We ran HSE06@PBE on ZrSnO4 [C2] (+1% equibiaxial strain in (001)) and found that its computed band gap is 4.30 eV.
We ran rVV10 on SrCdO2 [P4/mmm] and found that its density of states at the Fermi level is 0.012 states/eV per atom.
We ran PET-OMAD-S (machine-learned potential) on In3AlN4 [Pm] (+1.5% equibiaxial strain in (001)) and found that its volume is 14.4 Å³/atom.
When V6CN2 [P312] is calculated with DFT-PBE, the density of states within about 0.2 eV of the Fermi level is 0.506 states/eV per atom.
When Ba2ZrTiO6 [P4mm] (at 6 GPa) is calculated with DFT-PBE, the computed smallest direct gap is 2.563 eV.
When BaCaIrO4 [I4mm] is calculated with DFT-PBEsol, the volume is 13.8 Å³/atom.
When InGa7Se7S [P3m1] (+0.75% shear strain between [1-100] and [0001]) is calculated with HSE06@PBE, the computed band gap is 1.61 eV.
We ran rVV10 on InAlP2 [P-4m2] (+2% equibiaxial strain in (001)) and found that its volume is 24.2 Å³/atom.